r2SCAN run on AgAuCa (Imm2) finished: lattice constant a = 4.633 Å, lattice constant b = 7.155 Å, lattice constant c = 8.173 Å, density = 8.456 g/cm³, mean distance to the nearest neighbour = 2.882 Å
r2SCAN run on MgCN2 (P63/mmc), at 4.5 GPa finished: lattice constant a = 3.194 Å, lattice constant c = 9.380 Å, density = 2.578 g/cm³, mean distance to the nearest neighbour = 1.456 Å, shortest distance from N to its first shell of neighbours = 1.222 Å, longest distance from N to its first shell of neighbours = 1.222 Å
r2SCAN run on alpha-GeTe finished: lattice constant a = 4.187 Å, lattice constant c = 11.03 Å, density = 5.955 g/cm³, mean distance to the nearest neighbour = 2.815 Å, shortest distance from Ge to its first shell of neighbours = 2.815 Å, longest distance from Ge to its first shell of neighbours = 3.293 Å [experimental value: a = 4.17, c = 10.66 Å (rhombohedral), density 6.19 g/cm³ (rhombohedral)]
r2SCAN run on Ba2O5Y2 (C2/m), uniaxial strain ∥ [100]: -1.5% finished: lattice constant a = 12.16 Å, lattice constant b = 4.320 Å, lattice constant c = 7.077 Å, density = 5.690 g/cm³, mean distance to the nearest neighbour = 2.343 Å, shortest distance from Ba to its first shell of neighbours = 2.639 Å
HSE06 run on LiRbS (P4/nmm) finished: lattice constant a = 4.409 Å, lattice constant c = 7.287 Å, density = 2.918 g/cm³, mean distance to the nearest neighbour = 2.798 Å [experimental value: a = 4.429, c = 7.236 Å (anti-PbFCl)]
r2SCAN run on As3Nb3PSb2Ta3 (C2) finished: lattice constant a = 4.993 Å, lattice constant b = 11.88 Å, lattice constant c = 7.854 Å, density = 9.905 g/cm³, mean distance to the nearest neighbour = 2.612 Å, β of the conventional cell = 108.2 °
r2SCAN run on ordered In0.75Ga0.25P0.25Sb0.75 (R3m) finished: lattice constant a = 4.446 Å, lattice constant c = 43.71 Å, density = 5.395 g/cm³, mean distance to the nearest neighbour = 2.669 Å, shortest distance from Ga to its first shell of neighbours = 2.652 Å, longest distance from Ga to its first shell of neighbours = 2.701 Å
HSE06 run on BiMoN3 (Cmcm), (001) in-plane biaxial strain of -3% finished: lattice constant a = 3.399 Å, lattice constant b = 13.05 Å, lattice constant c = 6.239 Å, density = 8.325 g/cm³, mean distance to the nearest neighbour = 1.909 Å, shortest distance from Mo to its first shell of neighbours = 1.792 Å
r2SCAN run on ScInW2O8 (P-3m1) finished: lattice constant a = 5.836 Å, lattice constant c = 7.318 Å, density = 5.042 g/cm³, mean distance to the nearest neighbour = 1.893 Å, shortest distance from O to its first shell of neighbours = 1.738 Å, longest distance from O to its first shell of neighbours = 1.791 Å
r2SCAN run on CuHfMn3Zn (R3m) finished: lattice constant a = 4.649 Å, lattice constant c = 12.44 Å, density = 10.11 g/cm³, mean distance to the nearest neighbour = 2.470 Å
r2SCAN run on Sn2PbSi (P-6m2), -1% uniaxial strain along [0001] finished: lattice constant a = 4.492 Å, lattice constant c = 14.79 Å, density = 6.074 g/cm³, mean distance to the nearest neighbour = 2.684 Å, shortest distance from Si to its first shell of neighbours = 2.387 Å, longest distance from Si to its first shell of neighbours = 2.702 Å
r2SCAN run on CsBH4 (F-43m) finished: lattice constant a = 7.337 Å, density = 2.485 g/cm³, mean distance to the nearest neighbour = 1.543 Å [experimental value: CsBH4 (phase not stated): density 2.404 g/cm³ (cubic)]